Simulation summary

Sc3Ru4Sn in R-3m by r2SCAN => ρλ along the worst axis 13.5 ×10⁻¹⁶ Ω m²
UGd$_2$Li$_6$N$_6$ in P$\bar{3}$1m, no. 162 by r²SCAN shifted to the HSE06 gap => refractive index in the long-wavelength limit 2.48, high-frequency dielectric constant 6.15, 589 nm refractive index 2.65, double refraction at long wavelengths 0.234, birefringence at 589 nm 0.291, direct absorption onset at α = 1 μm⁻¹ 2.64 eV
TcRb$_2$OCl$_5$ in I4mm, no. 107 by r²SCAN+rVV10 => electric field gradient V$_{zz}$ at Rb 2.66 ×10²¹ V/m², asymmetry parameter of the electric field gradient at Rb 0.11, Rb quadrupolar coupling constant C$_Q$ (absolute value) 8.57 MHz, max. NQR freq. (Rb) 4.29 MHz, electric field gradient V$_{zz}$ at Tc 17.5 ×10²¹ V/m², asymmetry parameter of the electric field gradient at Tc 0.00
Ti2Ni2Ir2ZnAl in P-4m2 by r2SCAN => per-atom electron population of the occupied Ti(3d) states 2.9, barycentre of the filled part of the Ti 3d band referenced to the Fermi energy -2.78 eV, per-atom electron population of the occupied Ni(3d) states 8.9, barycentre of the filled part of the Ni 3d band referenced to the Fermi energy -2.30 eV, per-atom electron population of the occupied Ir(5d) states 8.1, barycentre of the filled part of the Ir 5d band referenced to the Fermi energy -3.53 eV
Sr2Pt3ZnAs4 in P-4m2 by r2SCAN => colour parameter L* 69, CIELAB a* 6, CIELAB b* 3, C* value in CIELAB color space 7
Ga$_2$InBa$_8$ in C2/m, no. 12 by r2SCAN => electric field gradient V$_{zz}$ at In 3.31 ×10²¹ V/m², asymmetry parameter of the electric field gradient at In 0.48, In quadrupolar coupling constant C$_Q$ (absolute value) 61.7 MHz, max. NQR freq. (In) 10.1 MHz, electric field gradient V$_{zz}$ at Ga -3.99 ×10²¹ V/m², asymmetry parameter of the electric field gradient at Ga 0.68
Na2YAcF8 in I-4m2 by r2SCAN => mean atomic volume 14.6 A^3/atom
Ga$_5$Pt$_3$Mg$_2$ in Cmc2$_1$, no. 36 by r2SCAN => per-atom electron population of the occupied Pt(5d) states 9.1, barycentre of the filled part of the Pt 5d band referenced to the Fermi energy -3.96 eV, per-atom electron population of the occupied Ga(4s) states 1.2, barycentre of the filled part of the Ga 4s band referenced to the Fermi energy -6.82 eV, per-atom electron population of the occupied Ga(4p) states 2.3, barycentre of the filled part of the Ga 4p band referenced to the Fermi energy -3.97 eV
InPd$_3$Mg$_2$Y$_3$ in Amm2, no. 38 by r2SCAN => bare intraband plasma frequency ħω_p 3.46 eV, smallest principal Drude plasma energy ħω_p 2.48 eV, ħω of the lowest plasmon 11.69 eV, negative of the ratio of the real to the imaginary part of the permittivity at 633 nm 0.22, solar absorptivity of the opaque material 38 %, light transmittance τ$_v$ of a 10 nm layer 32 %
SnPd$_2$O$_6$ in C2/m, no. 12 by r²SCAN+rVV10 => formation enthalpy -0.89 eV atom⁻¹
cubic perovskite VPbO$_3$ by r²SCAN+U => V magnetic moment 0.93 μB, O magnetic moment -0.06 μB
ThOSe in P4/nmm, no. 129 by r²SCAN shifted to the HSE06 gap => n$_o$(589 nm) 2.94, RI at 589 nm (along c) 2.76
C$_{18}$H$_{13}$BrN$_2$O$_2$ in Pc, no. 7 by r²SCAN+rVV10 => electric field gradient V$_{zz}$ at Br 72.4 ×10²¹ V/m², asymmetry parameter of the electric field gradient at Br 0.09, Br quadrupolar coupling constant C$_Q$ (absolute value) 540 MHz, max. NQR freq. (Br) 270 MHz
Zn$_3$PtCa$_4$ in Pmm2, no. 25 by r2SCAN => N(E$_F$) 0.66 per eV per atom
C$_4$H$_4$BrN$_2$NaO$_3$ in C2/c, no. 15 by r²SCAN+rVV10 => per-atom electron population of the occupied H(1s) states 0.6, DOS-weighted average of E − E$_{VBM}$ over occupied H 1s states -6.53 eV, per-atom electron population of the occupied Br(4p) states 5.7, DOS-weighted average of E − E$_{VBM}$ over occupied Br 4p states -0.49 eV
Ni4PtSn in P6/mmm by r2SCAN => per-atom electron population of the occupied Ni(3d) states 8.9, barycentre of the filled part of the Ni 3d band referenced to the Fermi energy -1.97 eV, per-atom electron population of the occupied Pt(5d) states 9.1, barycentre of the filled part of the Pt 5d band referenced to the Fermi energy -3.96 eV, per-atom electron population of the occupied Sn(5s) states 1.4, barycentre of the filled part of the Sn 5s band referenced to the Fermi energy -8.91 eV
LaHfAu2Ga2 in P-6m2 by r2SCAN => per-atom electron population of the occupied Au(5d) states 9.5, barycentre of the filled part of the Au 5d band referenced to the Fermi energy -5.41 eV, per-atom electron population of the occupied Ga(4s) states 1.2, barycentre of the filled part of the Ga 4s band referenced to the Fermi energy -6.80 eV, per-atom electron population of the occupied Ga(4p) states 2.5, barycentre of the filled part of the Ga 4p band referenced to the Fermi energy -2.85 eV
ordered Ta$_{0.5}$Nb$_{0.5}$W in P4/mmm, no. 123 by r2SCAN => electric field gradient V$_{zz}$ at Nb -0.20 ×10²¹ V/m², asymmetry parameter of the electric field gradient at Nb 0.00, Nb quadrupolar coupling constant C$_Q$ (absolute value) 1.55 MHz, max. NQR freq. (Nb) 0.258 MHz
columbite-type Nb$_2$MgO$_6$ by r²SCAN shifted to the HSE06 gap => refractive index in the long-wavelength limit 2.14, high-frequency dielectric constant 4.59, 589 nm refractive index 2.20, double refraction at long wavelengths 0.104, birefringence at 589 nm 0.113, Abbe coefficient 29
NaBi(CO3)2 in Pmc21 by r²SCAN shifted to the HSE06 gap + spin-orbit coupling => refractive index in the long-wavelength limit 1.88, high-frequency dielectric constant 3.55, 589 nm refractive index 1.93, double refraction at long wavelengths 0.190, birefringence at 589 nm 0.208, Abbe coefficient 27
LiP in P21/c by r²SCAN shifted to the HSE06 gap => refractive index for 589 nm light polarised at an angle of 41° to the a-axis 3.38, refractive index n for 589 nm light polarised at 13° to the c axis 3.59, refractive index n$_b$ at 589 nm 3.85
Al$_2$ZnMgSc$_4$ in R$\bar{3}$m, no. 166 by r2SCAN => per-atom electron population of the occupied Sc(3d) states 2.0, barycentre of the filled part of the Sc 3d band referenced to the Fermi energy -1.46 eV, per-atom electron population of the occupied Zn(3d) states 9.9, barycentre of the filled part of the Zn 3d band referenced to the Fermi energy -7.31 eV, per-atom electron population of the occupied Al(3p) states 3.0, barycentre of the filled part of the Al 3p band referenced to the Fermi energy -2.11 eV
InHfSc$_6$ in P4/mmm, no. 123 by r2SCAN => per-atom electron population of the occupied Sc(3d) states 1.8, barycentre of the filled part of the Sc 3d band referenced to the Fermi energy -1.00 eV, per-atom electron population of the occupied Hf(5d) states 3.3, barycentre of the filled part of the Hf 5d band referenced to the Fermi energy -0.88 eV, per-atom electron population of the occupied In(5s) states 1.3, barycentre of the filled part of the In 5s band referenced to the Fermi energy -5.81 eV
V$_5$TaC$_4$ in C2/m, no. 12 by r2SCAN => stiffness coefficient c$_{46}$ -48.6 GPa